DFT results

compound	space group	case	method	net Bader charge of beryllium [e]	magnetic moment on the Be atom [μB]	relaxation volume [Å^3]	closest Be-Si contact [Å]	closest Be-Ti contact [Å]
Ti$_3$SiC$_2$	P6$_3$/mmc	Be$_{i}$	DFT-r2SCAN	1.10	0	4.1	2.12	2.64